Computed values

Task: estimate the HISS result for a (10-10)-oriented surface of RhRu<sub>5</sub> (space group R32) (5.4 Å thick film) (remark: doubtful: it includes the strain energy of another functional's geometry).
Answer: specific surface energy 3.7 J/m2

Q: What does HISS give for Cu<sub>Al</sub> in AlFeCo<sub>2</sub> (space group Fm-3m) (1-in-8 replacement)?
A: The N(E) within ~0.4 eV of E<sub>F</sub> is 0.240 states/eV per atom, the spin polarization near the Fermi level is -1.52 %, the M<sub>tot</sub> per cell is 44.41 μB and the largest single-site spin moment (m<sub>max</sub>) is 3.243 μB.

Task: estimate the DD-r2SCANH result for Ti<sub>Al</sub> (site 2 of 3) in Al<sub>3</sub>Ga<sub>3</sub>In<sub>2</sub>P<sub>8</sub> (space group Pm) (1-in-6 replacement).
Answer: calculated electronic gap between occupied and empty levels 1.308 eV, M<sub>tot</sub> per cell 1 μB and largest single-site spin moment (m<sub>max</sub>) 0.818 μB

Q: What does r2SCAN give for La<sub>Sr</sub> in Ag<sub>2</sub>SrS<sub>2</sub> (space group Fddd) (1-in-6 replacement)?
A: The energy of substitution is 0.6 eV.

Task: estimate the PBEsol result for ZnCd<sub>2</sub>MgTe<sub>4</sub> (space group Pm).
Answer: length of lattice vector a 7.799 angstrom, b 4.496 angstrom and c-axis lattice parameter 7.832 angstrom

Task: estimate the LDA result for the (001) surface of BeP2 (space group P41212) (4.2 Å film).
Answer: electron affinity 4.4 eV

Q: What does PBEsol give for Zn<sub>Pt</sub> in In<sub>5</sub>PtCa (space group P4/mmm) (1-in-4 replacement)?
A: The N(E) within ~0.4 eV of E<sub>F</sub> is 0.385 states/eV per atom.

Task: estimate the PBEsol result for the (010) surface of AgCuAu2Sn2 (space group Cmme) (13.3 Å film).
Answer: specific surface energy 0.8 J/m2

Task: estimate the r2SCAN+rVV10 result for Mn<sub>Cr</sub> in CrN (space group I4/mmm) (1-in-16 replacement).
Answer: energy of substitution 0.6 eV

Q: What does r2SCAN+D3(BJ) give for Rh<sub>2</sub>IrTi<sub>3</sub> (space group P4/mmm)?
A: The N(E) within ~0.2 eV of E<sub>F</sub> is 1.024 states/eV per atom.

Q: What does PBEsol give for a (100)-oriented surface of InNi<sub>2</sub>La<sub>2</sub> (space group P4/mbm) (7.5 Å thick film)?
A: The work function φ is 2.7 eV.

Task: estimate the PBEsol result for Ga<sub>4</sub>V<sub>2</sub>Hf (space group I4/mmm).
Answer: N(E) within ~0.2 eV of E<sub>F</sub> 0.356 states/eV per atom